## ZrAg [R-3m], neutral antisite Ag on the Zr sublattice (Ag_Zr), 32-atom supercell
DFT (r2SCAN) results
density of states within about 0.4 eV of the Fermi level: 0.836 states/eV per atom

## zirconium nitride [P63/mmc], O replacing N (O_N), substitution level 1/18
DFT-PBEsol results
density of states within about 0.4 eV of the Fermi level: 0.276 states/eV per atom

## LiZnSb [Pmmn], Ge substituting for Sb, under +0.5% of biaxial strain in the (100) plane, 12.5% Ge
DFT-PBE results
density of states within about 0.4 eV of the Fermi level: 0.159 states/eV per atom

## Ba2BiSb2 [C2/m]
optB88-vdW results
density of states within about 0.4 eV of the Fermi level: 0.421 states/eV per atom

## SnSi3C2Ge2 [R3m]
DFT (r2SCAN) results
density of states within about 0.4 eV of the Fermi level: 0.109 states/eV per atom

## Ru5Rh [Pmm2]
DFT-PBE results
density of states within about 0.4 eV of the Fermi level: 0.920 states/eV per atom

## Co4Ag5Sn3 [P3m1]
DFT-PBEsol results
density of states within about 0.4 eV of the Fermi level: 0.789 states/eV per atom
spin polarisation near the Fermi level: -46.04 %
largest spin moment on one atom: 1.710 μB

## Co4Pd3 [C2/m]
rVV10 results
remark: doubtful: the average over energy may be far from the value at the Fermi level itself, and can even change the other way
density of states within about 0.4 eV of the Fermi level: 1.037 states/eV per atom
spin polarisation near the Fermi level: -60.60 %

## MoP [P3m1], Se substituting for P, 1 in 18
DFT (LDA) results
density of states within about 0.4 eV of the Fermi level: 0.407 states/eV per atom

## Re2C [P63/mmc], Mn replacing Re (Mn_Re), substitution level 1/16
RPBE results
density of states within about 0.4 eV of the Fermi level: 0.286 states/eV per atom

## AuSn4 [C2/c], neutral Au monovacancy (V_Au), 30-atom supercell
DFT (r2SCAN) results
density of states within about 0.4 eV of the Fermi level: 0.408 states/eV per atom

## RuCoSi4 [C2/m]
DFT-PBEsol results
density of states within about 0.4 eV of the Fermi level: 0.349 states/eV per atom
shear modulus (Hill average): 66.34 GPa
Young's modulus (Hill average): 178.6 GPa
Poisson's ratio (Hill average): 0.346
longitudinal speed of sound in a polycrystal: 7.080 km/s
transverse speed of sound in a polycrystal: 3.436 km/s

## ZrHfN2 [P4/mmm]
DFT-PBE results
density of states within about 0.4 eV of the Fermi level: 0.303 states/eV per atom

## Ti2AlC MAX phase [P63/mmc], neutral Al vacancy, 32-atom cell
DFT-PBE results
density of states within about 0.4 eV of the Fermi level: 0.505 states/eV per atom

## CSi3 [P-4m2]
DFT (LDA) results
density of states within about 0.4 eV of the Fermi level: 0.146 states/eV per atom

## Ti2SiGe [Pmma]
rev-vdW-DF2 results
density of states within about 0.4 eV of the Fermi level: 0.619 states/eV per atom